ZnCd$_2$CaSe$_4$ [#160], at 2 GPa
functional: DSH+SOC
calculated lowest direct bandgap: 2.273 eV

Be4Te3Se [Amm2], +3% biaxial strain in the (010) plane
functional: HSE
lowest q = 0 optical phonon frequency ν$_{opt}$ (minus sign if imaginary): 34.69 cm-1

CoFBr [#11]
functional: HSE
maximum site-projected spin moment: 2.672 Bohr magnetons

MoLi$_3$S$_3$F$_3$ [#146]
functional: DFT-LDA
CBM effective mass: 0.85 mₑ

Ba2LuSbO6 [Fm-3m]
functional: r2SCAN+D3(BJ)
static ε$_r$: 19.6

Ni$_3$Mg$_2$As [#166]
functional: MACE-MPA-0 (machine-learned potential)
isotropic shear modulus μ (Hill approximation): 53.46 GPa
Hill-averaged Young's modulus: 138.3 GPa
elastic constant C$_{11}$: 180.2 GPa
elastic constant C$_{12}$: 67.99 GPa
elastic constant C$_{13}$: 70.62 GPa
elastic constant C$_{33}$: 235.3 GPa

InPd$_7$ [#139], +2% uniaxial strain along [100]
functional: rev-vdW-DF2
density of states within about 0.2 eV of the Fermi energy: 1.281 states/eV per atom

AlCoIrSc [#216]
functional: optB86b-vdW+SOC
density of states within about 0.2 eV of the Fermi energy: 0.204 states/eV per atom